At the RPBE level, tetragonal SnP(100) (t$_{film}$ = 7.6 Å) shows an electron affinity (EA) of 4.45 eV.
According to DFT-PBE, fergusonite YNbO$_4$(110) (space group C2/c, monoclinic) (t$_{film}$ = 9.6 Å) has an electron affinity (EA) of 1.94 eV.